## cubic tripotassium hexafluoroaluminate
r2SCAN+rVV10 results
magnetization M: 0.0 μB per atom

## zinc beryllium sulfide (ZnBeS2) (I-42d)
PBE results
volume: 17 Å3/atom